B2GP-PLYP-D3(BJ)//ωB97X-D3(BJ) run on the gas-phase dissociative electron attachment e⁻ + In(Me-amd) → In⁻ + Me-amd, Me-amd: N,N'-dimethylacetamidinato (remark: not checked against measurements; an atom's spin-orbit lowering may be too small) finished: thermochemical threshold energy at 0 K = 3.19 eV
ωB97M-V//ωB97X-D3(BJ) run on the gas-phase dissociative ionization e⁻ + TiCp(NH2)2 → TiCp(NH2) + NH2⁺ + 2 e⁻ (remark: not checked against measurements) finished: thermochemical threshold energy at 0 K = 14.96 eV